* orthorhombic WMoPt2 in Pmmm, orthorhombic: HSE ΔE_f -0.23 eV atom⁻¹
* Ba2Cu2HfS5 in C2/m: LDA (remark: doubtful: it includes the strain energy of another functional's geometry) ΔE_f -1.58 eV atom⁻¹
* monoclinic Sn2Nb2O7 in C2/m, monoclinic: HSE ΔE_f -2.12 eV atom⁻¹
* monoclinic CaCdC4N4S4 in C2, monoclinic: rev-vdW-DF2 (remark: doubtful: it includes the strain energy of another functional's geometry) ΔE_f -0.19 eV atom⁻¹
* rhombohedral Ge4TeSe3 in R3m, rhombohedral: r²SCAN (remark: doubtful: it includes the strain energy of another functional's geometry) ΔE_f -0.11 eV atom⁻¹
* cubic MgInGa4O8 in F-43m, cubic: MACE-MPA-0 (machine-learned potential) ΔE_f -2.02 eV atom⁻¹
* hexagonal TiBiSe2 in P-6m2, hexagonal: HSE ΔE_f -0.89 eV atom⁻¹
* trigonal ZnYAl4 in P-3m1, trigonal: WC (remark: doubtful: it includes the strain energy of another functional's geometry) ΔE_f -0.17 eV atom⁻¹
* orthorhombic Cs2Ag2HfSe4 in C222, orthorhombic: r²SCAN ΔE_f -1.17 eV atom⁻¹
* tetragonal IrWO4 in I41md, tetragonal: GGA-PBEsol ΔE_f -1.39 eV atom⁻¹
* rhombohedral NaAlPb2O6 in R3, rhombohedral: GGA-PBEsol ΔE_f -1.56 eV atom⁻¹
* monoclinic Zr2SSe3 in Pm, monoclinic: r2SCAN+D3(BJ) ΔE_f -1.65 eV atom⁻¹
* cubic Pt6AgSb in Fm-3m, cubic: PET-OMat-S (machine-learned potential) ΔE_f -0.12 eV atom⁻¹
* trigonal antimony sulfochloride in P3m1, trigonal: r2SCAN+D3(BJ) ΔE_f -0.60 eV atom⁻¹
* monoclinic Zr6AlGa2C3 in C2/m, monoclinic: r²SCAN ΔE_f -0.82 eV atom⁻¹
* tetragonal Cu4Si in I-42m, tetragonal: r2SCAN+D3(BJ) ΔE_f 0.09 eV atom⁻¹
* Ru2Si3 in P-3m1: RPA@r2SCAN ΔE_f -0.28 eV atom⁻¹
* orthorhombic Hf2TiGeO8 in Cmmm, orthorhombic: GGA-PBEsol ΔE_f -2.99 eV atom⁻¹
* monoclinic HfTi4Mn in C2/m, monoclinic: MACE-MPA-0 (machine-learned potential) ΔE_f -0.10 eV atom⁻¹
* orthorhombic Nb3WSn2 in Amm2, orthorhombic: SCAN+rVV10 ΔE_f -0.07 eV atom⁻¹
* orthorhombic WMoRuNi in Pmmm, orthorhombic: PET-OMat-S (machine-learned potential) ΔE_f 0.00 eV atom⁻¹
* BaScSe2F in P4/mmm: r²SCAN ΔE_f -2.77 eV atom⁻¹
* cubic Sc2HgIn in Fm-3m, cubic: AM05 ΔE_f -0.49 eV atom⁻¹
* tetragonal Rh2Fe3 in I4/mmm, tetragonal: LDA (remark: doubtful: it includes the strain energy of another functional's geometry) ΔE_f 0.16 eV atom⁻¹
* monoclinic Sr2Pb2Ge2Sb3As in Cm, monoclinic: LDA (remark: doubtful: it includes the strain energy of another functional's geometry) ΔE_f -0.36 eV atom⁻¹
* orthorhombic TaTiWSi6 in Fmm2, orthorhombic: rSCAN ΔE_f -0.35 eV atom⁻¹
* orthorhombic Cs3RbBr4 in Cmmm, orthorhombic: LDA (remark: doubtful: it includes the strain energy of another functional's geometry) ΔE_f -2.00 eV atom⁻¹
* cubic Dy2CuAu in Fm-3m, cubic: GGA-PBEsol ΔE_f -0.49 eV atom⁻¹
* LaNi2SbC in Cmcm: vdW-DF2 ΔE_f -0.34 eV atom⁻¹
* cubic AgAlC4N4 in P-43m, cubic: GGA-PBEsol ΔE_f 0.38 eV atom⁻¹
* Zr4C3N in Cmmm: TM ΔE_f -1.25 eV atom⁻¹
* tetragonal RbMg4Bi3 in P4/mmm, tetragonal: PET-OMat-S (machine-learned potential) ΔE_f -0.32 eV atom⁻¹